Computed values

At the BLYP level, Ta2Co (I4/mcm) shows a density of states within about 0.2 eV of the Fermi energy of 0.909 states/eV per atom.
At the HSE level, CaPtSiGe2 (I4mm) shows a density of states within about 0.2 eV of the Fermi energy of 0.279 states/eV per atom.
According to GGA-PBEsol, Ca5Mg intermetallic (P4/mmm) has a density of states within about 0.2 eV of the Fermi energy of 1.221 states/eV per atom, a G_VRH of 8.72 GPa, a Hill-averaged Young's modulus of 22.84 GPa, an elastic tensor component C11 of 32.71 GPa, an elastic tensor component C12 of 9.38 GPa and an elastic tensor component C13 of 18.56 GPa.
According to HSE, TaMoVCrC2 (P4mm) has a density of states within about 0.2 eV of the Fermi energy of 0.416 states/eV per atom, a G_VRH of 185.3 GPa, a Hill-averaged Young's modulus of 459.6 GPa, an elastic tensor component C11 of 533.8 GPa, an elastic tensor component C12 of 226.2 GPa and an elastic tensor component C13 of 146.5 GPa.
At the r²SCAN level, VWIrNi intermetallic (Pmmm) shows a density of states within about 0.2 eV of the Fermi energy of 0.537 states/eV per atom, an average electron speed at the Fermi level of 4.916 10⁵ m/s, a Drude plasma energy ħω_p averaged over directions of 5.641 eV and a direction-averaged ρλ of 9.071 10⁻¹⁶ Ω m².
At the r2SCAN+SOC level, AgCu2Sn4 intermetallic (R-3m) (remark: doubtful) shows a density of states within about 0.2 eV of the Fermi energy of 0.394 states/eV per atom.
According to r2SCAN+SOC, palladium platinum hydride (PdPtH6) (R-3) (ε_biax = -0.8% in the (10-10) plane) has a density of states within about 0.2 eV of the Fermi energy of 0.128 states/eV per atom, a strain energy Es of 0.272 meV atom⁻¹ and a half-trace of the in-plane stress tensor (compression negative) of -0.607 GPa.
According to r2SCAN+rVV10, NiIn2 intermetallic (Fm-3m) has a density of states within about 0.2 eV of the Fermi energy of 0.423 states/eV per atom and an average electron speed at the Fermi level of 10.16 10⁵ m/s.
At the BEEF-vdW level, titanium nitride (Ti2N) (P-3m1) (in the Hf2N lattice) (remark: doubtful: a control may not isolate what it is meant to, or may not be quite as described) shows a density of states within about 0.2 eV of the Fermi energy of 1.037 states/eV per atom, a Drude plasma energy ħω_p averaged over directions of 2.951 eV, an ab-plane unscreened plasma frequency of 2.792 eV, a c-axis unscreened plasma energy of 3.246 eV, a direction-averaged ρλ of 13.63 10⁻¹⁶ Ω m² and an ab-plane ρ × λ of 14.86 10⁻¹⁶ Ω m².
At the HSE level, TiCr2 (Fd-3m) (+1.5% biaxial strain in the (001) plane) shows a density of states within about 0.2 eV of the Fermi energy of 0.336 states/eV per atom, a strain energy Es of 4.454 meV atom⁻¹ and a half-trace of the in-plane stress tensor (compression negative) of 3.835 GPa.
According to optB86b-vdW, ZrRhPtAu (Pmmm) has a density of states within about 0.2 eV of the Fermi energy of 0.130 states/eV per atom.
According to r2SCAN+rVV10, cubic Laves phase NbCr2 ((001) biaxial strain, ε∥ = +1.5%, ε⊥ = 0) has a density of states within about 0.2 eV of the Fermi energy of 1.002 states/eV per atom, a strain energy Es of 9.783 meV atom⁻¹ and a half-trace of the in-plane stress tensor (compression negative) of 7.381 GPa.
According to rev-vdW-DF2, gold copper tin antimonide (Au2Cu2SnSb) (R3m) has a density of states within about 0.2 eV of the Fermi energy of 0.378 states/eV per atom.
At the r²SCAN level, gold antimonide (AuSb) (I4/mmm) shows a density of states within about 0.2 eV of the Fermi energy of 0.448 states/eV per atom, an average electron speed at the Fermi level of 10.32 10⁵ m/s, a Drude plasma energy ħω_p averaged over directions of 7.981 eV, an ab-plane unscreened plasma frequency of 9.038 eV, a c-axis unscreened plasma energy of 5.267 eV and a direction-averaged ρλ of 10.06 10⁻¹⁶ Ω m².
At the DFT-LDA level, Cu3SbS4 (P-43m) (+2.4% uniaxial strain along [111], other dimensions held) shows a density of states within about 0.2 eV of the Fermi energy of 0.308 states/eV per atom.
At the GGA-PBEsol level, Al2SbAs (P4/mmm) (-1.2% [110] uniaxial strain) shows a density of states within about 0.2 eV of the Fermi energy of 0.513 states/eV per atom, a strain energy Es of 1.332 meV atom⁻¹ and a tension-positive uniaxial stress of -1.723 GPa.
According to HSE, titanium aluminum carbide (Ti2AlC) (R-3m) has a density of states within about 0.2 eV of the Fermi energy of 0.245 states/eV per atom and an average electron speed at the Fermi level of 5.626 10⁵ m/s.
According to r²SCAN, V3Ir intermetallic (Fm-3m) has a density of states within about 0.2 eV of the Fermi energy of 0.647 states/eV per atom, an average electron speed at the Fermi level of 2.670 10⁵ m/s, a Drude plasma energy ħω_p averaged over directions of 3.172 eV and a direction-averaged ρλ of 15.55 10⁻¹⁶ Ω m².
At the HSE level, Ta2Se3 (P21/m) (-3% biaxial strain in the (010) plane) shows a density of states within about 0.2 eV of the Fermi energy of 0.241 states/eV per atom, a strain energy Es of 18.75 meV atom⁻¹ and a half-trace of the in-plane stress tensor (compression negative) of -5.712 GPa.
At the MS-B86bl level, calcium copper phosphide (CaCu4P2) (R-3m) ((0001) biaxial strain, ε∥ = +1%, ε⊥ = 0) shows a density of states within about 0.2 eV of the Fermi energy of 0.193 states/eV per atom.
At the SCAN level, Pb4Ge3Sn (P3m1) shows a density of states within about 0.2 eV of the Fermi energy of 0.266 states/eV per atom.
At the MS-B86bl level, SrCaAg2 intermetallic (P4/mmm) shows a density of states within about 0.2 eV of the Fermi energy of 0.767 states/eV per atom.
According to r²SCAN, barium titanium niobium oxide (Ba2TiNbO6) (Fm-3m) (at a pressure of 2 GPa) has a density of states within about 0.2 eV of the Fermi energy of 0.218 states/eV per atom.
At the r²SCAN level, titanium hafnium tantalum germanide (TiHfTaGe6) (P2) (at a pressure of 3 GPa) shows a density of states within about 0.2 eV of the Fermi energy of 0.278 states/eV per atom.